Computed values

The reaction P-O + NH3 → P-NH2 + H-O of one molecule with one P-O bond in Si$_{28}$B$_6$P$_4$O$_{75}$ model of BPSG with three B and two P for every 14 Si (at one 1.58 Å bond picked for a low transition state and for a low product, with the attacked P bonded to 4 O, and the leaving O to 1 P and 1 Si at an angle of 122° to the bond) was studied in rev-vdW-DF2 on r2SCAN+rVV10 geometries (remark: not checked against measurements; the glass is a bond-switching model; other bonds change too), where its pre-reactive complex energy relative to the separated reactants (free molecule and empty glass) equals -0.93 eV.
Within HSE06 on r2SCAN geometries, a Ga atom (bonded to 4 O; 2.99 Å from the defect) at interstitial H (charge -1; as a hydroxyl; nearest metals Ga at 2.3 Å, Zn at 2.6 Å, Ga at 2.7 Å, Ga at 3.0 Å and In at 3.6 Å) in InGaZnO$_4$ (amorphous, low density, 5.24 g/cm³) (remark: such values missed their lab check; a learned potential made the glass; metals trap two of the electrons, and in HSE06 such forms are almost never as stable as charge +1) is found to have a C_Q (e²qQ/h) of ⁷¹Ga of 13.9 MHz.
An O atom (bonded to 3 In and 1 Zn at 1.97 to 2.60 Å) in In-Ga-Zn oxide (amorphous, 3:1:2 metal atomic ratio) (defect-free, quenched sample 3) was studied in HSE06 on r2SCAN geometries (remark: such values missed their lab check; a learned potential made the glass), where its ¹⁷O C_Q equals 3.21 MHz.
the product complex (PC) for the ligand exchange Al(CH$_3$)$_2$Cl(g) + Al(C$_2$H$_5$)$_3$(g) → Al(C$_2$H$_5$)(CH$_3$)Cl(g) + Al(C$_2$H$_5$)$_2$(CH$_3$)(g) (singlet) was studied in PW6B95-D3(BJ)//ωB97X-D3(BJ) (remark: not checked against measurements), where its enthalpy relative to the separated reactants at 298 K equals -111.6 kJ mol⁻¹.
Cu$_{\mathrm{Ga}}$ in GaSb was studied in DFT-HSE06, where its minimum Cu–Sb interatomic distance in charge state 0 equals 2.50 Å, its Cu off-site displacement, q = 0 equals 0.04 Å, its minimum Cu–Sb interatomic distance in charge state -1 equals 2.51 Å, its Cu off-site displacement, q = -1 equals 0.04 Å, its minimum Cu–Sb interatomic distance in charge state -2 equals 2.51 Å and its Cu off-site displacement, q = -2 equals 0.05 Å.
F$_{\mathrm{O}}$ in MgO (charge +1, no free-carrier scattering, 1e20 defects/cm³) was studied in r2SCAN + T-matrix and Boltzmann transport (remark: this method missed its lab check on dopants that give free carriers; the defect's scattering is probably a little low), where its κ$_{lat}$(200 K) equals 78.1 W/m·K, its κ$_{lat}$(400 K) equals 36.0 W/m·K and its κ$_{lat}$(600 K) equals 22.8 W/m·K.
Within DD-PBE0 on HSE06 geometries, B on Si's site next to P on Si's site in α-quartz SiO2 (space group P3221) (charge +1, spin 1/2, about C1 symmetry, nucleus: O with 2 Si at 1.59 to 1.62 Å, 2.64 Å from the atom with the most spin) is found to have an isotropic ¹⁷O HFCC of -3.53 MHz, an anisotropic ¹⁷O hyperfine coupling constant b (A∥ = a + 2b) of -4.36 MHz, a nuclear quadrupole coupling constant of ¹⁷O of -5.85 MHz and a Voronoi spin population of the atom of 0.021 electrons.
gaseous InH2(AsH3)⁻ (singlet, anion of: (arsine)dihydridoindium) was studied in ωB97X-D3(BJ), where its q$_{Hirshfeld}$(In) equals -0.38 e, its lowest net charge from Hirshfeld population analysis on any single-atom H ligand of the central In equals -0.27 e, its highest Hirshfeld charge on a terminal H atom bonded to the central In equals -0.25 e and its Hirshfeld charge on the arsine ligand equals -0.10 e.
Within one-shot HSE06 on r2SCAN+rVV10 orbitals and geometries, a substrate-free ZrO$_2$ film 8 cation layers thick, cut parallel to the (112) plane of the tetragonal P42/nmc crystal (indexed on a 3.6 × 3.6 × 5.2 Å cell, with 1 HF taken up on each face per 37 Å² cell) (remark: not checked against measurements; it may have no barrier to the lower form; sensitive to the arrangement of H; only metastable; the k-mesh can miss a band edge) is found to have an ionisation energy (mean of both faces) of 9.06 eV, a mean electron affinity of the two faces of 3.31 eV and a calculated electronic band gap (counting any surface states) of 5.75 eV.
the polar Pca2₁ phase of ZrO$_2$ with 6.25 cat.% Ga and compensating vacancies on 1.56% of O sites ((111) film at -1% biaxial strain, one quasi-random Zr30Ga2O63 cell, single domain, axis 1 the long one and 3 along the polarization as counted from fluorite) was studied in r2SCAN+rVV10 (remark: not checked against measurements; the polar phase is strongly distorted; functionals disagree widely), where its substrate-clamped piezoelectric constant d$_{33}$,f in the out-of-plane direction equals -10.91 pm/V.
Within DFT-HSE06, interstitial Sc in diamond cubic Si (space group Fd-3m) (charge +2, spin 1/2, about C3v symmetry, nucleus: Si with 4 Si at 2.33 to 2.35 Å, 4.82 Å from the atom with the most spin) (remark: the isotropic part lacks core polarization) is found to have a ²⁹Si a$_{iso}$ of -19.1 MHz and an A$_{dip}$(²⁹Si) (A∥ = A$_{iso}$ + 2A_dip) of 0.05 MHz.
Within DFT-r2SCAN, GaN:Y (33.3 cat%), layered hexagonal structure with the layers fixed flat (clamped to the wurtzite phase's (0001) plane at -3% biaxial strain, one quasi-random Ga32Y16N48 cell) (remark: not checked against measurements) is found to have a ΔE relative to the wurtzite film of 398.5 meV per formula unit.
Within r2SCAN+rVV10//rev-vdW-DF2, HCOO adsorbed on F-precovered Mo(110) with 7.1 F atoms per nm² (1.12 nm² cell) (remark: the same calculation in rev-vdW-DF2 missed its lab check on clean surfaces; the layer rearranges into a higher form than its reference, and a lower one may exist) is found to have a formation energy relative to H$_2$O(g), CH$_4$(g) and H$_2$(g) of 0.02 eV and a ΔE$_{ads}$ relative to the clean surface (positive = weaker adsorption) of 0.13 eV.
A surface Si atom (bonded to 3 Co and 3 Si, and to N of the adsorbate; level with the adsorbate-free surface's top heavy atom) beside intact adsorbed HNEt2 on bare CoSi2(111), ending in a Si-Co-Si trilayer (coverage 0.91 per nm²) was studied in PBEsol ΔSCF on r2SCAN+rVV10 geometries (remark: its lab check passed, but had no case like this), where its Si 2p3/2 BE (vs. E$_F$, one-point calibration to experiment) equals 99.62 eV and its ΔBE(Si 2p3/2) vs. the substrate peak equals 0.04 eV.
Within binary-encounter-Bethe (BEB) theory on Hartree-Fock orbitals with an ωB97M-V threshold, gaseous PdBr (name: palladium monobromide) (remark: not checked against measurements; its ionization threshold is unsure; Hartree-Fock's electronic state may differ from DFT's) is found to have a maximum total EI cross section of 10.1 Å² and an electron ionization (EI) cross-section peak energy of 64 eV.
the gas-phase oxidative addition of SiH$_2$Cl$_2$ to Co(CO)$_3$ to form CoH(SiHCl$_2$)(CO)$_3$ was studied in PBE0-D3(BJ)//ωB97X-D3(BJ) (remark: the same calculation in ωB97M-V missed its lab check on transition metals' reaction enthalpies; the bond is only partly broken in the product), where its ΔH$_r$(T = 298 K) equals -63.2 kJ mol⁻¹.